Calculated properties

Within r2SCAN+rVV10, non-crystalline SnAlInZnO<sub>x</sub> (Sn:Al:In:Zn = 77:10:8:5) (remark: a learned potential made the glass) is found to have a volumetric mass density of 6.338 g/cm3, a Young's modulus (Y) of 122 GPa, an avg. CN of cations of 5.78, an average bond distance of 2.056 Å and a formation energy per atom of -1.87 eV per atom.
amorphous Hf53La38Zr9 oxide was studied in r2SCAN+rVV10 (remark: a learned potential made the glass), where its volumetric mass density equals 7.843 g/cm3, its Young's modulus (Y) equals 116 GPa, its avg. CN of cations equals 6.65, its average bond distance equals 2.271 Å and its formation energy per atom equals -3.77 eV per atom.
Within a learned potential, non-crystalline Al<sub>0.48</sub>Si<sub>0.47</sub>Ti<sub>0.05</sub>O<sub>x</sub> is found to have a volumetric mass density of 2.507 g/cm3, a number density n of 73.49 atoms/nm³ and a cation coordination number (average) of 4.185.
non-crystalline Si–Te (17 at.% Si and 83 at.% Te) was studied in r2SCAN+rVV10 (remark: a learned potential made the glass), where its volumetric mass density equals 5.056 g/cm3, its Young's modulus (Y) equals 16.8 GPa, its mean coordination number equals 2.41, its average bond distance equals 2.661 Å and its formation energy per atom equals 0.0630 eV per atom.
amorphous Hf59Al30Ti11 oxide was studied in r2SCAN+rVV10 (remark: a learned potential made the glass), where its volumetric mass density equals 7.250 g/cm3, its Young's modulus (Y) equals 143 GPa, its avg. CN of cations equals 5.75, its average bond distance equals 2.019 Å and its formation energy per atom equals -3.54 eV per atom.
Within r²SCAN, a-Ni–Co–B (43 at.% Ni, 40 at.% Co and 17 at.% B) (remark: a learned potential made the glass) is found to have a volumetric mass density of 8.471 g/cm3, a mean coordination number of 12.0, an average bond distance of 2.406 Å and a formation energy per atom of 0.0302 eV per atom.
non-crystalline Ta<sub>0.73</sub>Al<sub>0.21</sub>Ti<sub>0.06</sub>O<sub>x</sub> was studied in r2SCAN+rVV10 (remark: a learned potential made the glass), where its volumetric mass density equals 6.515 g/cm3, its Young's modulus (Y) equals 91.5 GPa, its avg. CN of cations equals 5.33, its average bond distance equals 1.922 Å and its formation energy per atom equals -3.06 eV per atom.
non-crystalline Al<sub>0.36</sub>Mg<sub>0.36</sub>Hf<sub>0.28</sub>O<sub>x</sub> was studied in r2SCAN+rVV10 (remark: a learned potential made the glass), where its volumetric mass density equals 5.391 g/cm3, its Young's modulus (Y) equals 147 GPa, its avg. CN of cations equals 5.12, its average bond distance equals 1.984 Å and its formation energy per atom equals -3.31 eV per atom.
non-crystalline In<sub>0.73</sub>Si<sub>0.14</sub>W<sub>0.13</sub>O<sub>x</sub> was studied in r2SCAN+rVV10 (remark: a learned potential made the glass), where its volumetric mass density equals 6.383 g/cm3, its Young's modulus (Y) equals 97.0 GPa, its avg. CN of cations equals 5.41, its average bond distance equals 2.066 Å and its formation energy per atom equals -2.05 eV per atom.
non-crystalline Sn–In–Te–Se (11 at.% Sn, 7 at.% In, 6 at.% Te and 76 at.% Se) was studied in r2SCAN+rVV10 (remark: a learned potential made the glass), where its volumetric mass density equals 4.813 g/cm3, its Young's modulus (Y) equals 17.6 GPa, its mean coordination number equals 2.57, its average bond distance equals 2.548 Å and its formation energy per atom equals -0.144 eV per atom.
amorphous Sn57Zn24Al11Ga8 oxide was studied in r2SCAN+rVV10 (remark: a learned potential made the glass), where its volumetric mass density equals 6.084 g/cm3, its Young's modulus (Y) equals 126 GPa, its avg. CN of cations equals 5.28, its average bond distance equals 2.018 Å and its formation energy per atom equals -1.88 eV per atom.
Within r2SCAN+rVV10, non-crystalline Hf-Zr-Al-Y-O-N (cation ratio Hf:Zr:Al:Y = 63:16:11:10, N/(N+O) = 0.47) (remark: a learned potential made the glass) is found to have a volumetric mass density of 8.166 g/cm3, a Young's modulus (Y) of 147 GPa, an avg. CN of cations of 5.67, an average bond distance of 2.138 Å and a formation energy per atom of -2.69 eV per atom.
Within r²SCAN, a-Mo–Ta–Si (52 at.% Mo, 26 at.% Ta and 22 at.% Si) (remark: a learned potential made the glass) is found to have a volumetric mass density of 10.75 g/cm3, a mean coordination number of 12.5, an average bond distance of 2.854 Å and a formation energy per atom of -0.0576 eV per atom.
amorphous Si19As15Sb12S54 was studied in r2SCAN+rVV10 (remark: a learned potential made the glass), where its volumetric mass density equals 2.873 g/cm3, its Young's modulus (Y) equals 14.3 GPa, its mean coordination number equals 2.67, its average bond distance equals 2.297 Å and its formation energy per atom equals -0.399 eV per atom.
Within r2SCAN+rVV10, amorphous As24Se40S36 (remark: a learned potential made the glass) is found to have a volumetric mass density of 3.528 g/cm3, a Young's modulus (Y) of 11.5 GPa, a mean coordination number of 2.24, an average bond distance of 2.308 Å and a formation energy per atom of 0.0148 eV per atom.
Within r2SCAN+rVV10, non-crystalline Hf<sub>0.5</sub>Sr<sub>0.5</sub>O<sub>x</sub> (remark: a learned potential made the glass) is found to have a volumetric mass density of 6.766 g/cm3, a Young's modulus (Y) of 85.2 GPa, an avg. CN of cations of 6.13, an average bond distance of 2.333 Å and a formation energy per atom of -3.51 eV per atom.
non-crystalline Si-O-N (N/(N+O) = 0.36) was studied in a learned potential, where its volumetric mass density equals 2.584 g/cm3, its number density n equals 77.68 atoms/nm³ and its cation coordination number (average) equals 3.997.
Within r2SCAN+rVV10, amorphous In20Ge9Se40Te31 (remark: a learned potential made the glass) is found to have a volumetric mass density of 5.362 g/cm3, a Young's modulus (Y) of 24.3 GPa, a mean coordination number of 3.03, an average bond distance of 2.668 Å and a formation energy per atom of -0.274 eV per atom.
a-Fe–Co–B (51 at.% Fe, 31 at.% Co and 18 at.% B) was studied in r²SCAN (remark: a learned potential made the glass), where its volumetric mass density equals 7.732 g/cm3, its mean coordination number equals 12.2, its average bond distance equals 2.460 Å and its formation energy per atom equals 0.0215 eV per atom.
Within r2SCAN+rVV10, non-crystalline B-Al-O-N (cation ratio B:Al = 70:30, N/(N+O) = 0.32) (remark: a learned potential made the glass) is found to have a volumetric mass density of 2.327 g/cm3, a Young's modulus (Y) of 89.6 GPa, an avg. CN of cations of 3.39, an average bond distance of 1.571 Å and a formation energy per atom of -2.13 eV per atom.
Within r2SCAN+rVV10, non-crystalline Sn<sub>0.58</sub>Zn<sub>0.22</sub>Hf<sub>0.14</sub>Si<sub>0.06</sub>O<sub>x</sub> (remark: a learned potential made the glass) is found to have a volumetric mass density of 6.594 g/cm3, a Young's modulus (Y) of 117 GPa, an avg. CN of cations of 5.52, an average bond distance of 2.043 Å and a formation energy per atom of -2.09 eV per atom.
Within r2SCAN+rVV10, non-crystalline Al-Ba-Si-La-O-N (cation ratio Al:Ba:Si:La = 38:24:21:17, N/(N+O) = 0.38) (remark: a learned potential made the glass) is found to have a volumetric mass density of 4.431 g/cm3, a Young's modulus (Y) of 81.1 GPa, an avg. CN of cations of 5.20, an average bond distance of 2.293 Å and a formation energy per atom of -2.50 eV per atom.
non-crystalline Zn<sub>0.52</sub>Ga<sub>0.48</sub>O<sub>x</sub> was studied in r2SCAN+rVV10 (remark: a learned potential made the glass), where its volumetric mass density equals 5.257 g/cm3, its Young's modulus (Y) equals 92.8 GPa, its avg. CN of cations equals 4.28, its average bond distance equals 1.928 Å and its formation energy per atom equals -1.79 eV per atom.
Within r²SCAN, non-crystalline W–Si–N (56 at.% W, 5 at.% Si and 39 at.% N) (remark: a learned potential made the glass) is found to have a volumetric mass density of 13.94 g/cm3 and a formation energy per atom of -0.00949 eV per atom.
Within r2SCAN+rVV10, amorphous Al39Zr39Ga17Ti5 oxide (remark: a learned potential made the glass) is found to have a volumetric mass density of 4.549 g/cm3, a Young's modulus (Y) of 132 GPa, an avg. CN of cations of 5.39, an average bond distance of 1.983 Å and a formation energy per atom of -3.21 eV per atom.
non-crystalline SiZrYO<sub>x</sub> (Si:Zr:Y = 78:12:10) was studied in r2SCAN+rVV10 (remark: a learned potential made the glass), where its volumetric mass density equals 2.879 g/cm3, its Young's modulus (Y) equals 67.9 GPa, its avg. CN of cations equals 4.35, its average bond distance equals 1.776 Å and its formation energy per atom equals -3.11 eV per atom.
non-crystalline Y<sub>0.53</sub>Al<sub>0.35</sub>Zr<sub>0.12</sub>O<sub>x</sub> was studied in r2SCAN+rVV10 (remark: a learned potential made the glass), where its volumetric mass density equals 4.680 g/cm3, its Young's modulus (Y) equals 124 GPa, its avg. CN of cations equals 5.77, its average bond distance equals 2.153 Å and its formation energy per atom equals -3.63 eV per atom.
amorphous Si58Ca28Al14 oxynitride with 7% N was studied in r2SCAN+rVV10 (remark: a learned potential made the glass), where its volumetric mass density equals 2.704 g/cm3, its Young's modulus (Y) equals 80.8 GPa, its avg. CN of cations equals 4.58, its average bond distance equals 1.934 Å and its formation energy per atom equals -2.99 eV per atom.
amorphous Sn45Zn35In20 oxide was studied in r2SCAN+rVV10 (remark: a learned potential made the glass), where its volumetric mass density equals 6.448 g/cm3, its Young's modulus (Y) equals 121 GPa, its avg. CN of cations equals 5.34, its average bond distance equals 2.070 Å and its formation energy per atom equals -1.72 eV per atom.
Within r²SCAN, amorphous Fe57B22P21 (remark: a learned potential made the glass) is found to have a volumetric mass density of 6.389 g/cm3, a mean coordination number of 10.5, an average bond distance of 2.395 Å and a formation energy per atom of -0.0628 eV per atom.
amorphous Ge25As10Se65 was studied in r2SCAN+rVV10 (remark: a learned potential made the glass), where its volumetric mass density equals 4.170 g/cm3, its Young's modulus (Y) equals 14.0 GPa, its mean coordination number equals 2.59, its average bond distance equals 2.391 Å and its formation energy per atom equals -0.164 eV per atom.
non-crystalline Co–Fe–B–P (44 at.% Co, 16 at.% Fe, 24 at.% B and 16 at.% P) was studied in r²SCAN (remark: a learned potential made the glass), where its volumetric mass density equals 7.217 g/cm3, its mean coordination number equals 11.0, its average bond distance equals 2.355 Å and its formation energy per atom equals -0.123 eV per atom.